compound	symmetry	system	method	remark	result	measured
SrCa5Pt3Li3	#8	pressure: 2 GPa	DFT-PBEsol	doubtful: the average over energy may be far from the value at the Fermi level itself, and can even change the other way	near-Fermi-level density of states (DOS, window half-width ≈ 0.4 eV) 0.552 states/eV per atom	-
Ce2Ir3PdSi4	#115	pressure: 10 GPa	DFT (r2SCAN)	doubtful: the average over energy may be far from the value at the Fermi level itself, and can even change the other way	near-Fermi-level density of states (DOS, window half-width ≈ 0.2 eV) 0.781 states/eV per atom	-
Ba6Tc2N6O	#148	-	PET-OMat-S (machine-learned potential)	-	C44 17.40 GPa; isotropic Poisson ratio (VRH) 0.265; isotropic aggregate V_P 3.678 km/s; polycrystalline shear wave velocity 2.079 km/s; θ_D^el 243.4 K	-
Li3MgRe2Pd18	I4mm	-	SevenNet-0 (machine-learned potential)	without LO-TO splitting	highest-frequency Γ mode without LO–TO splitting 314 cm⁻¹	-
Co2ZrSi2	#139	under uniaxial strain of -2% in the [100] direction	DFT-PBEsol	-	near-Fermi-level density of states (DOS, window half-width ≈ 0.2 eV) 0.488 states/eV per atom; total energy per atom referenced to zero strain 4.161 meV per atom; uniaxial normal stress (compression negative) -5.157 GPa	-
LaIrAl	#189	-	SevenNet-l3i5 (machine-learned potential)	-	formation enthalpy -0.84 eV/atom	-
NbW3Se7Te	#156	under uniaxial strain of +1.5% in the [1-100] direction	DFT (r2SCAN)	-	near-Fermi-level density of states (DOS, window half-width ≈ 0.4 eV) 0.247 states/eV per atom	-
CS2	#60	-	G0W0+BSE	-	electron–hole binding energy of the lowest direct excitonic state 2.852 eV; 589 nm refractive index with excitonic contributions included 1.764	-
CrCo4Ga3	#123	-	DFT-PBEsol	-	net magnetic moment μ 0.43 μB per atom	CoCr0.25Ga0.75 (alloy): saturation moment per atom = 0.35 μB (0 K, quenched, bulk magnetic measurements)
MgCrF5	#15	-	DFT (r2SCAN)	-	volume 11.9 Å³/atom	-
Sr3CdO4	#221	-	hybrid DFT (HSE06)	-	calculated smallest valence-to-conduction band gap at the same k-point 2.091 eV	-
Sr2AgAuBi2	#115	under uniaxial strain of +2% in the [100] direction	hybrid DFT (HSE06)	-	total energy per atom referenced to zero strain 1.666 meV per atom; uniaxial normal stress (compression negative) 0.858 GPa	-